When a tungsten atom occupying a barium lattice site (W_Ba) in rhombohedral BaTiO3 is calculated with HSE06 (remark: a charge may not be stable), the PL FWHM (300 K, hole capture, initial charge +3) is 0.66 eV.